First-principles data

the gas-phase dissociative electron attachment e⁻ + SiCpMe2 → SiCpMe⁻ (rearranged) + CH3 by CCSD(T)//ωB97X-D3(BJ) (remark: not checked against measurements) -> thermochemical threshold energy at 0 K 1.78 eV